First-principles data

Formula; Symmetry; Case; Method; Remark; Binding energy to the dislocation in charge state -1 (positive = attractive) [eV]
Ge; Fd-3m; Au on Ge's site at the 90° Shockley partial, Burgers vector 1/6⟨112⟩, line along ⟨110⟩, glide plane (111), core structure: glide set, with the double-period reconstruction, one defect per 16.1 Å of line; dielectric-dependent r2SCAN hybrid on r2SCAN geometries; "the same calculation in r2SCAN missed its lab check in Si; an electronic state is unsure"; 1.35